DFT results

C vacancy near the interface of SiO2 on 4H-SiC(11-20), in 4H-SiC, 3.8 Å from interface 1, site coordinated by 4 Si by HSE (remark: one site in one model; shallow levels aren't counted) => most stable defect charge state at the valence-band edge of 4H-SiC 2 e, equilibrium defect charge with E_F aligned to the bottom of the conduction band of 4H-SiC -2 e